Crystal & Case & Theory & Remark & Energy of the transition state less that on the clean surface, both relative to the gas [eV] \\
\hline
reaction Ir(C2H4)2(Cp)* → Ir(C2H4)(Cp)* + C2H4* on Ir(211) precovered with 7.7 NH per nm² & slab cell with a surface area of 1.82 nm² & RPBE//rev-vdW-DF2 & the barrier may be too high, as the path starts above the reactants' lowest state; the clean surface was searched harder than the layer; DFT didn't follow the whole path; the clean surface's value is doubtful & 4.71 \\
reaction MoO2(acac)2* → MoO(acac)2* + O* on Mo(110) precovered with 9.1 CO per nm² & 1.75 nm² cell, acac: acetylacetonate & r2SCAN+rVV10//rev-vdW-DF2 & the same calculation in rev-vdW-DF2 missed its lab check on clean surfaces' barriers; the barrier may be too high, as the path starts above the reactants' lowest state; it binds differently on the clean surface & 2.75 \\
the reaction SiCl* → Cl* + Si* on Si-terminated tetragonal WSi2(112) precovered with 12.1 O per nm² & 1.24 nm² cell & optB88-vdW//rev-vdW-DF2 & the same calculation in rev-vdW-DF2 missed its lab check on clean surfaces' barriers; the barrier may be far too high, as the path may not begin at the reactant's lowest pose; the saddle has no imaginary mode on a rigid slab; the surface itself rearranges; the layer rearranges into a higher form than its reference, and a lower one may exist; may include a further rebuilding of the surface & 0.73 \\
the reaction N2O* → N2* + O* on Ru(0001) precovered with 1.9 (Cp) per nm² & 1.59 nm² cell & RPBE//rev-vdW-DF2 & the clean surface's value is doubtful; the clean surface's cell may differ in width & -0.06 \\